First-principles data

## CdAuCsSe<sub>2</sub> (Cmme), (001) biaxial strain, ε = -1.5%
r2SCAN results
lattice parameter a: 6.677 Å
unit-cell parameter b: 14.19 Å
c-axis lattice parameter: 6.542 Å
calculated density: 6.430 g/cc
mean distance to the closest neighbouring atom: 2.752 Å
shortest Cd nearest-neighbour distance: 2.698 Å

## dreyerite (bismuth vanadate)
r2SCAN results
lattice parameter a: 7.304 Å
c-axis lattice parameter: 6.441 Å
calculated density: 6.262 g/cc
mean distance to the closest neighbouring atom: 1.825 Å
experiment: a = 7.303, c = 6.458 Å (dreyerite, zircon type), density = 6.25 g/cm³ (dreyerite, X-ray)